Calculated properties

AlSb (P42/mnm), 121Sb Mössbauer spectrum by r2SCAN+rVV10 → isomer shift (IS) at the Sb site relative to InSb 1.38 mm/s, nuclear quadrupole coupling constant of antimony -0.40 mm/s, Sb-site V$_{zz}$ 0.91 ×10²¹ V/m², EFG asymmetry parameter η at the Sb site 0.10
Nb$_{2}$Pd$_{9}$Sb (P4/mmm, #123), 121Sb Mössbauer spectrum by DFT (r2SCAN) → isomer shift (IS) at the Sb site relative to InSb 1.39 mm/s, nuclear quadrupole coupling constant of antimony 0.54 mm/s, Sb-site V$_{zz}$ -1.23 ×10²¹ V/m², EFG asymmetry parameter η at the Sb site 0.00
C$_{13}$H$_{13}$Cl$_{4}$N$_{2}$OSb (P-1, #2), 121Sb Mössbauer spectrum by r2SCAN+rVV10 → isomer shift (IS) at the Sb site relative to InSb -8.54 mm/s, nuclear quadrupole coupling constant of antimony 5.86 mm/s, Sb-site V$_{zz}$ -13.4 ×10²¹ V/m², EFG asymmetry parameter η at the Sb site 0.20
ZrSbS$_{4}$ (C2/m, #12), 121Sb Mössbauer spectrum by r2SCAN+rVV10 → isomer shift (IS) at the Sb site relative to InSb -2.71 mm/s, nuclear quadrupole coupling constant of antimony -1.39 mm/s, Sb-site V$_{zz}$ 3.17 ×10²¹ V/m², EFG asymmetry parameter η at the Sb site 0.39
Ag$_{5}$Au$_{6}$Sb (Immm, #71), 121Sb Mössbauer spectrum by DFT (r2SCAN) → isomer shift (IS) at the Sb site relative to InSb -2.57 mm/s, nuclear quadrupole coupling constant of antimony -3.21 mm/s, Sb-site V$_{zz}$ 7.33 ×10²¹ V/m², EFG asymmetry parameter η at the Sb site 0.39
Ba$_{6}$Bi$_{3}$Sb (P2$_{1}$/c, #14), 121Sb Mössbauer spectrum by r2SCAN+rVV10 → isomer shift (IS) at the Sb site relative to InSb 1.01 mm/s, nuclear quadrupole coupling constant of antimony -3.50 mm/s, Sb-site V$_{zz}$ 7.99 ×10²¹ V/m², EFG asymmetry parameter η at the Sb site 0.40
SbOF3 (P42/mnm), 121Sb Mössbauer spectrum by r2SCAN+rVV10 → isomer shift (IS) at the Sb site relative to InSb 9.56 mm/s, nuclear quadrupole coupling constant of antimony 6.88 mm/s, Sb-site V$_{zz}$ -15.7 ×10²¹ V/m², EFG asymmetry parameter η at the Sb site 0.52
KVSbI$_{6}$ (P312, #149), 121Sb Mössbauer spectrum by r2SCAN+rVV10 → isomer shift (IS) at the Sb site relative to InSb -8.50 mm/s, nuclear quadrupole coupling constant of antimony -0.72 mm/s, Sb-site V$_{zz}$ 1.64 ×10²¹ V/m², EFG asymmetry parameter η at the Sb site 0.15
Cs$_{2}$KSb$_{2}$Cl$_{9}$ (P-3m1, #164), 121Sb Mössbauer spectrum by r2SCAN+rVV10 → isomer shift (IS) at the Sb site relative to InSb -9.58 mm/s, nuclear quadrupole coupling constant of antimony 2.04 mm/s, Sb-site V$_{zz}$ -4.66 ×10²¹ V/m², EFG asymmetry parameter η at the Sb site 0.00
K$_{3}$AcSb$_{2}$Se$_{6}$ (C2/m, #12), 121Sb Mössbauer spectrum by r2SCAN+rVV10 → isomer shift (IS) at the Sb site relative to InSb -8.40 mm/s, nuclear quadrupole coupling constant of antimony 0.49 mm/s, Sb-site V$_{zz}$ -1.12 ×10²¹ V/m², EFG asymmetry parameter η at the Sb site 0.05
Zr$_{6}$VSb$_{2}$ (P-62m, #189), 121Sb Mössbauer spectrum by DFT (r2SCAN) → isomer shift (IS) at the Sb site relative to InSb 2.12 mm/s, nuclear quadrupole coupling constant of antimony -0.76 mm/s, Sb-site V$_{zz}$ 1.74 ×10²¹ V/m², EFG asymmetry parameter η at the Sb site 0.29
Ag$_{3}$SbO$_{4}$ (P4$_{1}$22, #91), 121Sb Mössbauer spectrum by DFT (r2SCAN) → isomer shift (IS) at the Sb site relative to InSb 7.17 mm/s, nuclear quadrupole coupling constant of antimony -1.95 mm/s, Sb-site V$_{zz}$ 4.44 ×10²¹ V/m², EFG asymmetry parameter η at the Sb site 0.08